Calculated properties

RPA@r2SCAN gives monoclinic CuPtCo₂O₄ (No. 10) an excess enthalpy over a mechanical mixture of R3̄m PtCoO₂ and R3̄m CuCoO₂ of 37.57 meV atom⁻¹.